Computed values

Formula, Symmetry, System, Functional, Calculated band gap [eV], lab value
NiAu4Cu5, #123, -, hybrid DFT (HSE06), 0.00, -
W4C3, #166, -, DFT (r2SCAN), 0.00, -
Cu2Al(001) surface, #63, 10.6 Å thick layer, WC, 0.00, -
Sc3In2Se6, -, "(010)-oriented film, ca. 12 Å thick, in the ordered crystal's own setting, outermost In sites occupied by Ga", hybrid DFT (HSE06), 0.00, -
LaPdAuIn, R3m, -, hybrid DFT (HSE06), 0.00, -
VNiPd6, #123, -, hybrid DFT (HSE06), 0.00, -
Y2Cr2C3(010) surface, #12, 8.4 Å thick layer, PBEsol+DMFT, 0.00, -
Si2Te3, #162, "two-dimensional crystal, 3 monolayers", hybrid DFT (HSE06), 0.00, bulk Si2Te3 (P-31c): band gap 2.2 eV
Hf2TaAu(110) surface, #123, 11.8 Å thick layer, hybrid DFT (HSE06), 0.00, -
Ti2NbMoC4(11-20) surface, #166, 6.1 Å thick layer, hybrid DFT (HSE06), 0.00, -
ScHf2Zr3N6, #12, -, SOGGA, 0.00, -
ordered Sr0.5Ca0.5Ge2O5, #1, -, GW (G0W0@r²SCAN), 5.03, -